DFT results

## α-cristobalite SiO2(101) slab bearing 4.9 single silanols (≡Si-OH) per square nanometer of surface, band of the antisymmetric N-C stretch of CH3 bonded to N (mixed with the rock of CH3 bonded to N; 3 modes per cell) at the reacting site after the step Zr-O-H* + Hf(NMe2)4 → Zr-O-Hf(NMe2)3* + HNMe2 (earlier: ZrCl4 binds at O-H and loses Cl as HCl, then H2O replaces the grafted group's Cl with OH, releasing HCl (three times)), 1.6 nm² surface cell
r2SCAN+rVV10 results
remark: such values missed their lab check in r2SCAN+rVV10; the product may have lower forms
harmonic wavenumber of the lowest mode in the band: 1143 cm-1
highest harmonic normal-mode frequency within the band: 1177 cm-1